Computed values

crystal  system  functional  remark  result
freestanding (010)-oriented nonpolar Pbcn HfO₂ thin film with a thickness of 4 cation layers  indexed on a 4.9 × 5.7 × 5.2 Å cell, bare  r²SCAN+rVV10  not checked against measurements; the k-mesh can miss a band edge  electron affinity from the bulk CBM, averaged over both surfaces 2.51 eV
a free-standing (111) film of 5 cation layers cut from polar orthorhombic (Pca21) Hf0.5Zr0.5O2  polar axis c, Hf and Zr in alternate planes, with 3 H2O taken up on each face per 45 Å² cell  r²SCAN+rVV10  not checked against measurements; sensitive to the arrangement of H; the k-mesh can miss a band edge  χ (bulk CBM, P⁺ surface) 1.12 eV; electron affinity E_vac − E_C (bulk E_C, surface with negative bound polarization charge) 2.92 eV
unsupported (001) nanosheet comprising 6 cationic layers of orthorhombic Pca21-ZrO₂  polar axis c, at -1.5% biaxial strain, with 1 × (OH⁻ added on the positive face and H⁺ added on the negative face) per 26 Å² cell  HSE06 on r²SCAN+rVV10 geometries  not checked against measurements; sensitive to the arrangement of H; the k-mesh can miss a band edge  χ (bulk CBM, P⁺ surface) 1.96 eV; electron affinity E_vac − E_C (bulk E_C, surface with negative bound polarization charge) 2.38 eV